Simulation summary

Task: estimate the HISS result for Si DB with Si_2O backbonding near the Al$_2$O$_3$/Si(001) interface (0.6 Å into the Si from interface 1, the upper (001) face of Si against Al2O3, total charge 0, reaction: Si• + H2O → Si-OH + H) (remark: one path at one site in one model; the released atom ends up bonded, not free; an end point may not be fully relaxed; the path dips below its start; not checked against measurements).
Answer: initial-state energy, E$_{IS}$, with the lone neutral dangling bond and H$_2$O in the gas phase as the energy zero -0.02 eV

Q: What does LC-ωPBE give for a Ga dangling bond (backed by three N) near the interface of SiO2 on the polar faces of Al0.25Ga0.75N (0.6 Å into the Al0.25Ga0.75N from interface 1, the metal face, (0001), of Al0.25Ga0.75N against SiO2, total charge 0, reaction: Ga• + H2O → Ga-OH + H) (remark: one path at one site in one model; the released atom ends up bonded, not free; an end point may not be fully relaxed; may include a change elsewhere in the stack; the reactants have a lower arrangement; not checked against measurements)?
A: The initial-state energy, E$_{IS}$, with the lone neutral dangling bond and H$_2$O in the gas phase as the energy zero is -1.48 eV.

Task: estimate the HISS result for a Si dangling bond with mixed back-bonding (two C, one N) near nitrided-SiO2-covered 4H-SiC(11-20) (0.6 Å into the 4H-SiC from interface 1, total charge 0, reaction: Si• + H2O → Si-OH + H) (remark: one path at one site in one model; an end point may not be fully relaxed; not checked against measurements).
Answer: initial-state energy, E$_{IS}$, with the lone neutral dangling bond and H$_2$O in the gas phase as the energy zero 0.20 eV and ΔE$_{FS}$ vs. DB⁰ + H$_2$O(g) 0.22 eV

Q: What does RPBE give for a Si dangling bond (backed by two Si and one O) near the interface of SiO2 on Si(001) (model 3) (0.7 Å into the Si from interface 2, total charge 0, reaction: Si• + H2O → Si-OH + H) (remark: one path at one site in one model; the released atom ends up bonded, not free; an end point may not be fully relaxed; not checked against measurements)?
A: The initial-state energy, E$_{IS}$, with the lone neutral dangling bond and H$_2$O in the gas phase as the energy zero is 1.56 eV and the apparent reaction barrier measured from the isolated neutral dangling bond and gaseous H$_2$O is 1.60 eV.

Task: estimate the HSE result for a Si dangling bond (backed by two Si and one Ge) near the interface of HfO2/SiO2 on Si0.75Ge0.25(001) strained to Si (0.4 Å into the Si0.75Ge0.25 from interface 1, the upper (001) face of Si0.75Ge0.25 against SiO2, total charge 0, reaction: Si• + H2O → Si-OH + H) (remark: one path at one site in one model; the released atom ends up bonded, not free; the start differs between HSE06 and r2SCAN; not checked against measurements).
Answer: initial-state energy, E$_{IS}$, with the lone neutral dangling bond and H$_2$O in the gas phase as the energy zero -0.09 eV

Q: What does r2SCAN+rVV10 give for a near-interface Ge dangling bond with two Si and one Ge back-bonds at SiO$_2$ on strain-relaxed Si$_{0.25}$Ge$_{0.75}$(001) (1.4 Å into the Si0.25Ge0.75 from interface 1, total charge 0, reaction: Ge• + H2O → Ge-OH + H) (remark: one path at one site in one model; the released atom ends up bonded, not free; not checked against measurements)?
A: The initial-state energy, E$_{IS}$, with the lone neutral dangling bond and H$_2$O in the gas phase as the energy zero is -0.27 eV, the apparent reaction barrier measured from the isolated neutral dangling bond and gaseous H$_2$O is 1.18 eV and the ΔE$_{FS}$ vs. DB⁰ + H$_2$O(g) is 0.23 eV.

Q: What does r²SCAN give for a Ge3≡Ge• dangling bond near the Al$_2$O$_3$/Ge(001) interface (0.6 Å into the Ge from interface 2, the lower (001) face of Ge against Al2O3, total charge 0, reaction: Ge• + H2O → Ge-OH + H) (remark: one path at one site in one model; the bonds that change differ from those named; the released atom ends up bonded, not free; the start is hardly a minimum; not checked against measurements)?
A: The initial-state energy, E$_{IS}$, with the lone neutral dangling bond and H$_2$O in the gas phase as the energy zero is -0.48 eV.

Q: What does HISS give for a Si dangling bond (backed by two Si and one Ge, a centre of the Pb family) near the interface of SiO$_2$ on strained Si$_{0.75}$Ge$_{0.25}$(001), lattice-matched in-plane to Si (0.9 Å into the Si0.75Ge0.25 from interface 1, total charge 0, reaction: Si• + H2O → Si-OH + H) (remark: one path at one site in one model; the released atom ends up bonded, not free; not checked against measurements)?
A: The initial-state energy, E$_{IS}$, with the lone neutral dangling bond and H$_2$O in the gas phase as the energy zero is -0.16 eV and the apparent reaction barrier measured from the isolated neutral dangling bond and gaseous H$_2$O is 0.96 eV.

Task: estimate the HISS result for a Si DB backed by three O atoms near the Si$_{0.5}$Ge$_{0.5}$(001)/SiO$_2$ interface, Si$_{0.5}$Ge$_{0.5}$ strained to Si (3.6 Å into the amorphous SiO2 from interface 2, total charge 0, reaction: Si• + H2O → Si-OH + H) (remark: one path at one site in one model; an end point may not be fully relaxed; the path dips below its start; not checked against measurements).
Answer: initial-state energy, E$_{IS}$, with the lone neutral dangling bond and H$_2$O in the gas phase as the energy zero -0.21 eV

Task: estimate the RPBE result for a Ga dangling bond (backed by three N) near the interface of SiO2 on the polar faces of GaN (0.7 Å into the GaN from interface 1, the Ga face, (0001), of GaN against SiO2, total charge 0, reaction: Ga• + H2O → Ga-OH + H) (remark: one path at one site in one model; the released atom ends up bonded, not free; may include a change elsewhere in the stack; not checked against measurements).
Answer: initial-state energy, E$_{IS}$, with the lone neutral dangling bond and H$_2$O in the gas phase as the energy zero -0.65 eV and apparent reaction barrier measured from the isolated neutral dangling bond and gaseous H$_2$O 0.94 eV

Task: estimate the r2SCAN+rVV10 result for Si dangling bond back-bonded to two N and one O near the Si$_4$O$_5$N$_2$/Si(001) interface (1.9 Å into the amorphous Si4O5N2 from interface 1, total charge 0, reaction: Si• + H2O → Si-OH + H) (remark: one path at one site in one model; an end point may not be fully relaxed; the path dips below its start; not checked against measurements).
Answer: initial-state energy, E$_{IS}$, with the lone neutral dangling bond and H$_2$O in the gas phase as the energy zero -0.64 eV

Task: estimate the LC-ωPBE result for a Si_3≡Si• defect near the interface of the HfO$_2$/SiO$_2$/Si(001) stack (0.6 Å into the Si from interface 4, the lower (001) face of Si against SiO2, total charge 0, reaction: Si• + H2O → Si-OH + H) (remark: one path at one site in one model; the released atom ends up bonded, not free; not checked against measurements).
Answer: initial-state energy, E$_{IS}$, with the lone neutral dangling bond and H$_2$O in the gas phase as the energy zero 0.15 eV, apparent reaction barrier measured from the isolated neutral dangling bond and gaseous H$_2$O 1.55 eV and ΔE$_{FS}$ vs. DB⁰ + H$_2$O(g) 0.48 eV

Task: estimate the LC-ωPBE result for an As dangling bond with one As, one Ga and one In back-bond near the Al$_2$O$_3$/As-terminated In$_{0.5}$Ga$_{0.5}$As(001) interface (1.4 Å into the In0.5Ga0.5As from interface 2, the lower As-terminated (001) face of In0.5Ga0.5As against Al2O3, total charge 0, reaction: among the atoms of As• + H2O, a step that breaks O-H and forms As-H) (remark: one path at one site in one model; the reactants have a lower arrangement; not checked against measurements).
Answer: initial-state energy, E$_{IS}$, with the lone neutral dangling bond and H$_2$O in the gas phase as the energy zero -0.84 eV

Task: estimate the HISS result for a threefold-coordinated Si atom with one dangling bond and three N neighbours, near the interface between Si$_3$N$_4$ and the polar faces of GaN (1.0 Å into the amorphous Si3N4 from interface 2, the N face, (000-1), of GaN against Si3N4, total charge 0, reaction: Si• + H2O → Si-OH + H) (remark: one path at one site in one model; the released atom ends up bonded, not free; not checked against measurements).
Answer: initial-state energy, E$_{IS}$, with the lone neutral dangling bond and H$_2$O in the gas phase as the energy zero 0.61 eV and apparent reaction barrier measured from the isolated neutral dangling bond and gaseous H$_2$O 1.15 eV

Task: estimate the HSE result for an As dangling bond (back-bonded to two Ga) near the Al$_2$O$_3$/As-terminated GaAs(001) interface (0.7 Å into the GaAs from interface 1, the upper As-terminated (001) face of GaAs against Al2O3, total charge 0, reaction: among the atoms of As• + H2O, a step that breaks O-H and forms As-H and Al-O) (remark: one path at one site in one model; the reactants have a lower arrangement; not checked against measurements).
Answer: initial-state energy, E$_{IS}$, with the lone neutral dangling bond and H$_2$O in the gas phase as the energy zero -0.58 eV